InGaZnO₄ with an amorphous structure, H atom (neighbours Ga at 1.59 Å (which has 3 O), Zn at 1.84 Å (4 O); nearest O at 2.50 and 2.75 Å) at an O vacancy holding one H (charge 0; as H on metal; the missing O was bonded to 1 In, 1 Ga and 1 Zn; nearest metals Ga at 1.8 Å, Zn at 2.1 Å, In at 2.5 Å, Zn at 2.7 Å and Zn at 3.2 Å)
functional: HSE06 on r2SCAN geometries
remark: a learned potential made the glass; it may ionize in a larger cell; this form is never the stable one in HSE06
net s spin on the atom (in its PAW sphere): 0.003 electrons

amorphous indium-gallium oxide (1:2 In:Ga), Ga atom (neighbours O at 1.86, 1.88 and 1.89 Å; nearest metal Ga at 3.05 Å; 1.75 Å from the defect) with the most spin in its sphere at an O vacancy (charge +1; the missing O was bonded to 1 In and 2 Ga; nearest metals Ga at 1.8 Å, Ga at 1.9 Å, In at 2.0 Å, Ga at 3.0 Å and Ga at 3.3 Å)
functional: LAK on r2SCAN geometries
remark: a learned potential made the glass; this form is never the stable one in HSE06
net s spin on the atom (in its PAW sphere): 0.101 electrons
net p spin on the atom (in its PAW sphere): 0.085 electrons
net d spin on the atom (in its PAW sphere): 0.009 electrons

amorphous In-Ga-Zn oxide (In:Ga:Zn = 5:1:6), In atom (neighbours O at 2.14, 2.16, 2.16, 2.17 and 2.27 Å; nearest metal Zn at 3.00 Å; 3.46 Å from the defect) at interstitial H (charge 0; as H on metal; nearest metals Zn at 1.8 Å, Zn at 1.8 Å, In at 2.1 Å, Zn at 2.9 Å and In at 3.5 Å)
functional: LAK on r2SCAN geometries
remark: a learned potential made the glass; the structure isn't a minimum in HSE06; this form is never the stable one in HSE06
net s spin on the atom (in its PAW sphere): -0.002 electrons
net p spin on the atom (in its PAW sphere): -0.002 electrons
net d spin on the atom (in its PAW sphere): 0.000 electrons

amorphous In-Ga-Zn oxide (In:Ga:Zn = 1:3:2), In atom (neighbours O at 2.12, 2.12, 2.15, 2.18 and 2.20 Å; nearest metal Ga at 2.97 Å; 3.4 Å from the defect) at an O vacancy holding two H (charge +1; as two H on metals; the missing O was bonded to 1 In, 1 Ga and 2 Zn; nearest metals Ga at 1.7 Å, Zn at 1.9 Å, Zn at 2.3 Å, In at 2.8 Å and Zn at 3.5 Å)
functional: DFT-r2SCAN
remark: a learned potential made the glass; this form is never the stable one in HSE06
net s spin on the atom (in its PAW sphere): 0.000 electrons
net p spin on the atom (in its PAW sphere): 0.001 electrons
net d spin on the atom (in its PAW sphere): 0.001 electrons

a-InGaZnO (In:Ga:Zn = 1:1:2), In atom (neighbours O at 2.10, 2.11, 2.27 and 2.31 Å; nearest metal Zn at 3.11 Å; 1.95 Å from the defect) with the most spin in its sphere at an O vacancy (charge +1; the missing O was bonded to 2 In and 2 Zn; nearest metals In at 2.0 Å, Zn at 2.0 Å, In at 2.5 Å, Zn at 2.6 Å and Zn at 3.5 Å)
functional: DFT-r2SCAN
remark: a learned potential made the glass; this form is never the stable one in HSE06
net s spin on the atom (in its PAW sphere): 0.150 electrons
net p spin on the atom (in its PAW sphere): 0.113 electrons
net d spin on the atom (in its PAW sphere): -0.001 electrons

amorphous Ga-Zn oxide (Ga:Zn = 5:1), Zn atom (neighbours O at 1.89, 1.92 and 1.97 Å; nearest metal Ga at 2.91 Å; 2.0 Å from the defect) at an O vacancy holding one H (charge 0; as H on metal; the missing O was bonded to 2 Ga and 1 Zn; nearest metals Ga at 1.8 Å, Zn at 2.0 Å, Ga at 2.2 Å, Ga at 2.6 Å and Ga at 2.8 Å)
functional: LAK on r2SCAN geometries
remark: a learned potential made the glass; this form is never the stable one in HSE06
net s spin on the atom (in its PAW sphere): 0.030 electrons
net p spin on the atom (in its PAW sphere): 0.035 electrons
net d spin on the atom (in its PAW sphere): 0.010 electrons

Ga₂O₃ with an amorphous structure, O atom (neighbours Ga at 1.82 Å (which has 4 O), Ga at 1.83 Å (4 O); H at 2.03 Å; 2.03 Å from the defect) with the most spin in its sphere at interstitial H (charge 0; as H on metal; nearest metals Ga at 1.8 Å, Ga at 2.2 Å, Ga at 2.6 Å, Ga at 2.8 Å and Ga at 3.4 Å)
functional: LAK on r2SCAN geometries
remark: a learned potential made the glass; this form is never the stable one in HSE06
net s spin on the atom (in its PAW sphere): 0.008 electrons
net p spin on the atom (in its PAW sphere): 0.340 electrons

amorphous In-Ga-Zn oxide (In:Ga:Zn = 1:4:1), In atom (neighbours O at 2.05, 2.11, 2.12, 2.15 and 2.28 Å; nearest metal Ga at 3.01 Å; 2.59 Å from the defect) at an O vacancy (charge +1; the missing O was bonded to 3 In and 1 Ga; nearest metals Ga at 1.9 Å, In at 2.3 Å, In at 2.6 Å, In at 2.6 Å and Ga at 3.2 Å)
functional: LAK on r2SCAN geometries
remark: a learned potential made the glass; this form is never the stable one in HSE06
net s spin on the atom (in its PAW sphere): 0.003 electrons
net p spin on the atom (in its PAW sphere): -0.001 electrons
net d spin on the atom (in its PAW sphere): 0.001 electrons

amorphous In-Ga-Zn oxide (In:Ga:Zn = 1:3:6), O atom (neighbours Ga at 1.85 Å (which has 3 O), Ga at 1.85 Å (4 O), Zn at 2.05 Å (4 O); 2.96 Å from the defect) at an O vacancy (charge +1; the missing O was bonded to 2 Ga and 2 Zn; nearest metals Ga at 1.8 Å, Zn at 1.9 Å, Ga at 2.4 Å, Zn at 2.4 Å and Ga at 3.5 Å)
functional: HSE06 on r2SCAN geometries
remark: a learned potential made the glass; this form is never the stable one in HSE06
net s spin on the atom (in its PAW sphere): 0.006 electrons
net p spin on the atom (in its PAW sphere): 0.056 electrons

amorphous In-Ga oxide (In:Ga = 1:1), In atom (neighbours O at 2.09, 2.10, 2.11, 2.13, 2.23 and 2.31 Å; nearest metal Ga at 2.99 Å; 2.71 Å from the defect) at interstitial H (charge 0; as H on metal; nearest metals Ga at 1.9 Å, Ga at 2.5 Å, In at 2.7 Å, Ga at 2.7 Å and In at 2.7 Å)
functional: HSE06 on r2SCAN geometries
remark: a learned potential made the glass; this form is never the stable one in HSE06
net s spin on the atom (in its PAW sphere): -0.002 electrons
net p spin on the atom (in its PAW sphere): -0.003 electrons
net d spin on the atom (in its PAW sphere): -0.001 electrons

amorphous indium-gallium oxide (1:5 In:Ga), Ga atom (neighbours O at 1.86, 1.92 and 1.94 Å; nearest metal Ga at 3.09 Å; 1.55 Å from the defect) with the most spin in its sphere at an O vacancy (charge +1; the missing O was bonded to 1 In and 2 Ga; nearest metals Ga at 1.5 Å, Ga at 2.5 Å, In at 2.6 Å, In at 3.4 Å and Ga at 3.6 Å)
functional: HSE06 on r2SCAN geometries
remark: a learned potential made the glass; this form is never the stable one in HSE06
net s spin on the atom (in its PAW sphere): 0.171 electrons
net p spin on the atom (in its PAW sphere): 0.110 electrons
net d spin on the atom (in its PAW sphere): 0.007 electrons

amorphous indium-zinc oxide (2:1 In:Zn), In atom (neighbours O at 2.07, 2.15, 2.20, 2.20, 2.24 and 2.29 Å; nearest metal In at 3.00 Å; 3.66 Å from the defect) at an O vacancy (charge +1; the missing O was bonded to 2 In and 2 Zn; nearest metals In at 1.8 Å, Zn at 2.3 Å, Zn at 2.6 Å, In at 2.6 Å and Zn at 3.3 Å)
functional: LAK on r2SCAN geometries
remark: a learned potential made the glass; it may ionize in a larger cell; this form is never the stable one in HSE06
net s spin on the atom (in its PAW sphere): 0.003 electrons
net p spin on the atom (in its PAW sphere): 0.003 electrons
net d spin on the atom (in its PAW sphere): 0.001 electrons

a-InGaZnO (In:Ga:Zn = 1:2:1), In atom (neighbours O at 2.09, 2.10, 2.13 and 2.22 Å; H at 2.23 Å; nearest metal Ga at 2.76 Å; 1.84 Å from the defect) at an O vacancy holding one H (charge 0; as H on metal; the missing O was bonded to 1 In, 2 Ga and 1 Zn; nearest metals Ga at 1.7 Å, In at 1.8 Å, Ga at 2.1 Å, Zn at 2.6 Å and Zn at 3.6 Å)
functional: HSE06 on r2SCAN geometries
remark: a learned potential made the glass; this form is never the stable one in HSE06
net s spin on the atom (in its PAW sphere): 0.054 electrons
net p spin on the atom (in its PAW sphere): 0.057 electrons
net d spin on the atom (in its PAW sphere): 0.015 electrons

amorphous gallium-zinc oxide (1:1 Ga:Zn), O atom (neighbours Ga at 1.87 Å (which has 4 O), Ga at 1.89 Å (3 O), Zn at 1.94 Å (4 O); 3.09 Å from the defect) at an O vacancy (charge +1; the missing O was bonded to 2 Ga and 1 Zn; nearest metals Ga at 1.8 Å, Zn at 2.5 Å, Ga at 2.7 Å, Zn at 3.6 Å and Ga at 3.7 Å)
functional: LAK on r2SCAN geometries
remark: a learned potential made the glass; this form is never the stable one in HSE06
net s spin on the atom (in its PAW sphere): 0.008 electrons
net p spin on the atom (in its PAW sphere): 0.048 electrons

amorphous gallium-zinc oxide (1:2 Ga:Zn), O atom (neighbours Ga at 1.81 Å (which has 4 O), Zn at 1.86 Å (2 O), Zn at 1.96 Å (4 O); 5.73 Å from the defect) at an O vacancy holding one H (charge 0; as H on metal; the missing O was bonded to 1 Ga and 2 Zn; nearest metals Ga at 1.8 Å, Zn at 1.9 Å, Zn at 2.1 Å, Zn at 3.0 Å and Ga at 3.4 Å)
functional: DFT-r2SCAN
remark: a learned potential made the glass; this form is never the stable one in HSE06
net s spin on the atom (in its PAW sphere): 0.005 electrons
net p spin on the atom (in its PAW sphere): 0.048 electrons

amorphous In-Ga-Zn oxide (In:Ga:Zn = 2:1:2), O atom (neighbours Ga at 1.85 Å (which has 4 O), Zn at 2.02 Å (4 O), In at 2.23 Å (4 O), In at 2.34 Å (6 O); 2.58 Å from the defect) at an O vacancy (charge +1; the missing O was bonded to 1 In, 1 Ga and 1 Zn; nearest metals In at 2.1 Å, Zn at 2.2 Å, Ga at 2.5 Å, Zn at 3.4 Å and Zn at 3.5 Å)
functional: HSE06 on r2SCAN geometries
remark: a learned potential made the glass; it may ionize in a larger cell; this form is never the stable one in HSE06
net s spin on the atom (in its PAW sphere): 0.006 electrons
net p spin on the atom (in its PAW sphere): 0.051 electrons